Computed values

We ran r2SCAN+rVV10 on BaIn6Bi4 (P-6m2) and found that its nearest-neighbour In–Bi distance is 3.08 Å and its nearest-neighbour Ba–Bi distance is 3.79 Å.
When V4GaAl4 (I4/mmm, #139) is calculated with r2SCAN, the nearest-neighbour V–Al distance is 2.67 Å and the nearest-neighbour Ga–Al distance is 2.73 Å.
We ran r2SCAN+U on K2CuPu3O12 (P-1, #2) and found that its nearest-neighbour Pu–O distance is 1.76 Å, its nearest-neighbour Cu–O distance is 1.92 Å and its nearest-neighbour K–O distance is 2.80 Å.
We ran r2SCAN on Ca2Pd2Cu4P5 (I4/mmm) and found that its nearest-neighbour P–P distance is 2.21 Å, its nearest-neighbour Cu–P distance is 2.39 Å, its nearest-neighbour Pd–P distance is 2.44 Å and its nearest-neighbour Ca–P distance is 3.05 Å.
We ran r2SCAN on Sr2RhO5 (Pnma, #62) and found that its nearest-neighbour Rh–O distance is 1.85 Å and its nearest-neighbour Sr–O distance is 2.47 Å.
We ran r2SCAN on Ir2B (P63/mmc) and found that its nearest-neighbour Ir–B distance is 2.17 Å.
When Rb2AgTaTe4 (Fddd) is calculated with r2SCAN+rVV10, the nearest-neighbour Ta–Te distance is 2.62 Å, the nearest-neighbour Ag–Te distance is 2.79 Å and the nearest-neighbour Rb–Te distance is 3.71 Å.
When CuTiVS4 (Pmma) is calculated with r2SCAN, the nearest-neighbour Cu–S distance is 2.22 Å, the nearest-neighbour V–S distance is 2.37 Å and the nearest-neighbour Ti–S distance is 2.43 Å.
When BiTaS4 (C2/m, #12) is calculated with r2SCAN+rVV10, the nearest-neighbour Ta–S distance is 2.42 Å and the nearest-neighbour Bi–S distance is 2.74 Å.
We ran r2SCAN on KGd(SO4)2·H2O (P21/c, #14) and found that its nearest-neighbour H–O distance is 0.97 Å, its nearest-neighbour S–O distance is 1.46 Å, its nearest-neighbour Gd–O distance is 2.33 Å and its nearest-neighbour K–O distance is 2.70 Å.
We ran r2SCAN on Y3MgPt8 (R3m, #160) and found that its nearest-neighbour Pt–Pt distance is 2.67 Å, its nearest-neighbour Mg–Pt distance is 3.02 Å and its nearest-neighbour Y–Pt distance is 3.05 Å.
When SrPd9Ge3 (C2/m, #12) is calculated with r2SCAN, the nearest-neighbour Pd–Ge distance is 2.45 Å and the nearest-neighbour Sr–Pd distance is 3.12 Å.
When Li2YNpCl8 (P2/m, #10) is calculated with r2SCAN+rVV10, the nearest-neighbour Li–Cl distance is 2.60 Å, the nearest-neighbour Y–Cl distance is 2.61 Å and the nearest-neighbour Np–Cl distance is 2.69 Å.
We ran r2SCAN on Y2RhIrGa (Imm2) and found that its nearest-neighbour Ir–Ga distance is 2.55 Å, its nearest-neighbour Rh–Ga distance is 2.55 Å and its nearest-neighbour Y–Rh distance is 2.92 Å.
When C11H8N4O7 (P-1, #2) is calculated with r2SCAN+rVV10, the nearest-neighbour H–N distance is 1.04 Å, the nearest-neighbour C–H distance is 1.08 Å, the nearest-neighbour O–N distance is 1.23 Å, the nearest-neighbour C–O distance is 1.24 Å and the nearest-neighbour C–C distance is 1.37 Å.
When Sc4Pd2CuIn (R-3m, #166) is calculated with r2SCAN, the nearest-neighbour Sc–Cu distance is 2.72 Å, the nearest-neighbour Sc–Pd distance is 2.82 Å and the nearest-neighbour Sc–In distance is 2.96 Å.